Calculated properties

Crystal & System & Theory & Remark & Thermodynamic charge transition level ε(+2/0) above the valence-band maximum of bixbyite In$_2$O$_3$ [eV] \\
\hline
O vacancy near the interface between amorphous Al$_2$O$_3$ and bixbyite In$_2$O$_3$(001), Al$_2$O$_3$ on top & 2.4 Å away from interface 1, within the bixbyite In$_2$O$_3$ & TASK & one site in one model; the same calculation in HSE06 missed its lab check & 2.07 \\